monoclinic Cd2 Rb2 S1 Se2 (#12) by PET-OMAD-S+D3(BJ) (machine-learned potential) => mean atomic volume 29 Å3/atom
CsZnI3 (C2/m) by hybrid DFT (HSE06) => shortest interatomic distance d_min 2.583 Å
orthorhombic Cu1 Pd3 Y4 (#25) by BEEF-vdW => electronic DOS in a window of about ±0.4 eV centered on the Fermi energy 0.706 states/eV per atom
tetragonal Au1 Ga3 Pd4 Sr2 (#115) by DFT (r2SCAN) => unit cell dimension a 4.383 Å, lattice constant c 10.54 Å
rhombohedral Ga1 In1 S1 Se2 (#160), 2D sheet, 1L nanosheet by HSE06+D3(BJ) => calculated direct gap E_g,dir 1.357 eV
Ag4SnSe5 (I4/m), (001) surface, 5.5 Å film by hybrid DFT (HSE06) => calculated energy band gap 0.0 eV
trigonal Co7 Ni4 Ru1 (#156) by DFT (PBEsol) (remark: doubtful) => electronic DOS in a window of about ±0.4 eV centered on the Fermi energy 1.117 states/eV per atom, spin polarization ratio near the Fermi energy -47.11 %
hexagonal Ge1 Nb1 Ti1(10-10) surface (#189), thickness t = 17.8 Å by BEEF-vdW => electronic DOS in a window of about ±0.2 eV centered on the Fermi energy 0.692 states/eV per atom
triclinic Bi2 F1 O9 Rb2 Sr4 (#1), small pair separation by r²SCAN+D4 (remark: doubtful: the cells may differ in a second way, such as a distortion that only some of them made, so their differences needn't come from the stated change) => energy change ΔE on forming the pair from isolated defects -2.060 eV
Ta2WMoC4 (P3m1), (11-20) surface, 5.9 Å film by SG4 => calculated energy band gap 0.0 eV
Li2SrAg2P2 (R-3m) by r²SCAN+SOC => electronic DOS in a window of about ±0.4 eV centered on the Fermi energy 0.077 states/eV per atom
tetragonal Ni3 Si1(100) surface (#139), thickness t = 3.5 Å by r²SCAN+rVV10 => surface energy per unit area 2.6 J m⁻²
orthorhombic Ga2 In3 Mg1 O8 (#44) by DFT (r2SCAN) => reflectivity at 589 nm 3.963 %, real part of the complex refractive index at 589 nm 1.185, imaginary refractive index (589 nm) 0.402, real part of the complex refractive index at 193 nm 2.074, imaginary refractive index (193 nm) 0.611
Cu3Au-type Pt3Sn(111) surface, thickness t = 9.3 Å by r²SCAN+SOC => electron work function 5.1 eV
hexagonal Cu1 P1 Sr1(11-20) surface (#187), thickness t = 14.1 Å by DFT (r2SCAN) => ionization energy 2.9 eV
trigonal Be1 Se2 Te1 Zn2(11-20) surface (#156), thickness t = 8.0 Å by r²SCAN+D3(BJ) => surface energy per unit area 0.6 J m⁻²
monoclinic Cs5 F2 H4 K1 (#12) by DFT (PBEsol) => mean atomic volume 28 Å3/atom
Sr2Pt6BP (R-3m) by OFR2 => electronic DOS in a window of about ±0.4 eV centered on the Fermi energy 0.366 states/eV per atom
tetragonal Pd8 Rh1(110) surface (#139), thickness t = 11.6 Å by HSEsol => electronic DOS in a window of about ±0.2 eV centered on the Fermi energy 1.046 states/eV per atom
trigonal Ge7 Ta10 (#162), germanium-site tin (6-fold site), substituted fraction x = 1/14 by hybrid DFT (HSE06) => electronic DOS in a window of about ±0.4 eV centered on the Fermi energy 0.392 states/eV per atom
NiSe, (110) film, about 9 Å thick by PBEsol+DMFT => largest paramagnetic-state d-shell local moment at long times 0.666 μB, maximum instantaneous local moment of a d shell 1.088 μB, quasiparticle mass renormalization 2.663
tetragonal Ba1 Cs2 F2 Sr1 Te2 (#99) by hybrid DFT (HSE06) => calculated energy band gap 1.9 eV
Ge2 W1, slab model of the (101) surface, around 12 Å in thickness by hybrid DFT (HSE06) => calculated energy band gap 0.0 eV
MnPbTeO6 (P312) by optB86b-vdW+U (remark: not the ground state) => highest spin moment of any atom 3.095 μB